Calculated properties

Within GGA-PBEsol, a tetragonal HfWFe$_2$(110) slab in P4/mmm (6.4 Å thick film) is found to have a density of electronic states g(E) within roughly 0.2 eV on either side of the Fermi level of 0.757 states/eV per atom, a spin polarisation of the electronic states near the Fermi level of -0.02 % and a maximum local spin moment of 1.035 μB.

rhombohedral ordered ZnS$_{0.4}$Te$_{0.6}$ in R3m was studied in PET-OMat-S+D3(BJ) (machine-learned potential), where its lowest zone-center optical phonon frequency (negative if imaginary) equals 28.98 cm^-1.

a NiAs-type NiBi(11$\bar{2}$0) slab (4.1 Å thick film) was studied in GGA-PBEsol, where its density of electronic states g(E) within roughly 0.4 eV on either side of the Fermi level equals 0.523 states/eV per atom.

Within RPBE, V$_{\mathrm{O}}^{0}$ (3-fold site) in tetragonal ordered Hf$_{0.25}$Zr$_{0.5}$Ti$_{0.25}$O$_2$ in I$\bar{4}$ (cell size N$_{atoms}$ = 24) is found to have a computed max. energy gap near E$_F$ of 2.307 eV and a computed energy separation between the highest filled and lowest empty states of 0.680 eV.